We ran DFT-r2SCAN on MgCdCu4P4 in C2/m and found that its average nearest-neighbor distance at the 7-coordinate Cu site is 2.449 angstrom.